First-principles data

Formula & Space group & Functional & Result & experiment \\
\hline
Zn$_{2}$CdS$_{3}$ & P6$_{3}$mc, no. 186 & PET-OMat-S+D3(BJ) (machine-learned potential) & average κ$_{L}$ at 300 K 9.357 W/(m K); lattice thermal conductivity κ$_{⊥}$ (normal to c) at 300 K 9.688 W/(m K); κ$_{L}$ along the c axis at 300 K 8.696 W/(m K); isotopically pure lattice thermal conductivity κ$_{pure}$ at 300 K, averaged over x, y and z 9.914 W/(m K) & - \\
rock-salt NaCl & Fm-3m & PET-OMAD-S+D3(BJ) (machine-learned potential) & average κ$_{L}$ at 300 K 7.280 W/(m K); isotopically pure lattice thermal conductivity κ$_{pure}$ at 300 K, averaged over x, y and z 7.415 W/(m K) & thermal conductivity = 6.49 W/(m K) (cubic, single crystal, 298 K) \\